First-principles data

When wurtzite GaN with Yb on 33.3% of the cation sites (stress-free, one quasi-random Ga32Yb16N48 cell, uniform polarization reversal through the layered hexagonal structure) is calculated with LDA (remark: not checked against measurements), the switching barrier is 223.4 meV per formula unit, the energy of the reversed state relative to the start, with the dopants left in place is 1.3 meV per formula unit and the spontaneous polarization (half the charge switched along c) is 111.6 μC/cm².
We ran r2SCAN on Pca21-phase ZrO2 doped with 6.25% Gd and 3.12% Ti (cation-site basis) and containing 1.56% compensating O vacancies (O-site basis) (zero stress, one Zr29Gd2TiO63 SQS supercell, best unconstrained minimum-energy path found for switching 32 f.u.) (remark: not checked against measurements) and found that its switching barrier is 13.5 meV per formula unit.
When w-AlN:La with La at 16.7% of cation sites ((0001) film, biaxial strain ε = -3%, one Al40La8N48 quasirandom cell, lowest-lying unconstrained +P to −P path found, 48 f.u.) is calculated with LDA (remark: not checked against measurements), the switching barrier is 53.9 meV per formula unit.
When cation–anion codoped Pca2₁ HfO2 (La on 12.5% of cation sites, F on 6.25% of anion sites) (σ = 0, Hf28La4O60F4 SQS (one configuration), homogeneous P reversal through P4_2/nmc) is calculated with PBEsol (remark: not checked against measurements; the tetragonal structure is distorted), the switching barrier is 66.2 meV per formula unit, the energy of the reversed state relative to the start, with the dopants left in place is 39.5 meV per formula unit and the spontaneous polarization (half the charge switched along c) is 43.6 μC/cm².
We ran HSE06 on r2SCAN+rVV10 geometries on w-GaN:In with In at 41.7% of cation sites (zero stress, one Ga28In20N48 SQS supercell, best unconstrained minimum-energy path found for switching 48 f.u.) (remark: not checked against measurements) and found that its switching barrier is 99.1 meV per formula unit.
When polar orthorhombic HfO2 (space group Pca2₁) ((111) film, biaxial strain ε = -2%, uniform switching, tetragonal pathway) is calculated with r2SCAN (remark: not checked against measurements), the switching barrier is 64.4 meV per formula unit and the spontaneous polarization (half the charge switched along c) is 56.1 μC/cm².
When polar orthorhombic (Pca21) ZrO2 with La on 3.12% of the cation sites and F on 1.56% of the anion sites (stress-free, one quasi-random Zr31LaO63F cell, lowest unconstrained path found for polarization reversal in 32 formula units) is calculated with PBEsol (remark: not checked against measurements; its saddle is one of uniform reversal), the switching barrier is 35.9 meV per formula unit.
When w-GaN:Sc with Sc at 41.7% of cation sites ((0001) epitaxial film, biaxial strain of +1%, alloy modelled by one Ga28Sc20N48 SQS, spatially uniform P reversal passing through hexagonal BN-like layers) is calculated with LDA (remark: not checked against measurements), the switching barrier is 186.8 meV per formula unit and the energy of the reversed state relative to the start, with the dopants left in place is -1.6 meV per formula unit.
We ran r2SCAN+rVV10 on w-Al0.67Sc0.33N:La with La at 16.7% of cation sites ((0001) film, biaxial strain ε = +2%, one Al24Sc16La8N48 quasirandom cell, lowest-lying unconstrained +P to −P path found, 48 f.u.) (remark: not checked against measurements) and found that its switching barrier is 28.0 meV per formula unit.
We ran r2SCAN on w-Al0.67Sc0.33N:La with La at 8.33% of cation sites ((0001) film, biaxial strain ε = -2%, one Al28Sc16La4N48 quasirandom cell, lowest-lying unconstrained +P to −P path found, 48 f.u.) (remark: not checked against measurements) and found that its switching barrier is 57.2 meV per formula unit.
When polar orthorhombic (Pca21) ZrO2 with Ti on 18.8% of the cation sites (stress-free, one quasi-random Zr26Ti6O64 cell, lowest unconstrained path found for polarization reversal in 32 formula units) is calculated with r2SCAN+rVV10 (remark: not checked against measurements; the saddle is unconfirmed; may be too low), the switching barrier is 15.3 meV per formula unit.
When Pca2₁ Hf0.5Zr0.5O2 with 6.25% Ti on the cation sites ((111) epitaxial film, biaxial strain of -3%, alloy modelled by one Hf15Zr15Ti2O64 SQS, spatially uniform switching where the spacer layers turn polar and the polar layers turn into spacers) is calculated with r2SCAN+rVV10 (remark: not checked against measurements), the switching barrier is 31.3 meV per formula unit, the energy of the reversed state relative to the start, with the dopants left in place is -0.4 meV per formula unit, the spontaneous polarization (half the charge switched along c) is 60.8 μC/cm² and the spontaneous polarization (normal to the film) is 36.7 μC/cm².